Simulation summary

hydroxylated (101) face of α-cristobalite SiO2 with 4.9 OH nm⁻² present as single silanols, band of the bend of CH bonded to two C and Ir (the 4th highest in wavenumber of 5 such; 2 modes per cell) at the reacting site after the step O-H* + Ir(MeCp)(chd) → O-Ir(chd)* + MeCpH (chd = 1,3-cyclohexadiene), 1.6 nm² cell by r2SCAN+rVV10 (remark: not checked against measurements; the product may have lower forms) → absolute IR intensity A per cell (E-field perpendicular to the surface) 24 km/mol